Calculations on a bilayer of MoSiGeN4 (N-Si-N-Mo-N-Ge-N from the bottom) on MoSi2N4 sliding from AbBcBbA BaAcAaB to AbBcBbA CbBaBbC stacking (sites lettered from the bottom, anions in capitals, strained to a common lattice) with rev-vdW-DF2 (remark: not checked against measurements; this method probably binds layers somewhat too strongly) yield an interlayer binding energy (in AbBcBbA BaAcAaB stacking) of 25.69 meV/Å², a sliding barrier (out of AbBcBbA BaAcAaB stacking) of 42.94 meV per unit cell, a sliding barrier per area (out of AbBcBbA BaAcAaB stacking) of 5.783 meV/Å² and a sliding barrier (out of AbBcBbA CbBaBbC stacking) of 0.48 meV per unit cell.
Calculations on the N–Li complex (N_O–Liᵢ) in monoclinic hafnium oxide (P2₁/c, no. 14) (charge +1, spin 1/2, on the O site with 3 Hf at a mean 2.08 Å, about C1 symmetry, nucleus: Hf with 6 O at 2.05 to 2.24 Å and 1 N at 2.14 Å, 2.14 Å from the atom with the most spin) with PBEsol on HSE06 geometries (remark: this charge is never the stable one) yield a net spin on the atom (in its Voronoi cell) of 0.005 electrons.